r2SCAN+rVV10 gives a shorted capacitor of polar (Pca21) Hf0.5Zr0.5O2 (001) on Ti-ended TiN(111) and under Au(111) (8 cation planes thick, ordered alloy, rock-salt TiN and fcc Au strained to fit the film, abrupt single-domain model, polarization counted from cubic fluorite, polarized toward the top interface, at the interface that the polarization points away from) (remark: not checked against measurements; an electrode reconstructed) a surface density of contacts between the film's Hf and the electrode's Ti of 13.9 per nm², a smallest interatomic separation between film-side Hf and electrode-side Ti of 2.99 Å and a mean interfacial bond length between film Hf and electrode Ti of 3.50 Å.